{"compound": "Pt6Bi2P", "space_group": "C2/m", "method": "r²SCAN", "mean net atomic charge of Pt from Bader analysis [e]": -0.38, "mean net atomic charge of Bi from Bader analysis [e]": 0.97, "mean net atomic charge of P from Bader analysis [e]": 0.33}